## X2-Sc₂SiO₅ (space group #15)
r²SCAN0 results
volume: 11.6 Å³ per atom

## ScHBr2 (space group P63/mmc)
HSE06+D3 results
volume: 18.4 Å³ per atom

## tetragonal Ag₂GaBO₄ (space group #82)
hybrid DFT (HSE06) results
volume: 11.3 Å³ per atom

## orthorhombic ZnInAsTe (space group #31)
r²SCAN+rVV10 results
volume: 28.1 Å³ per atom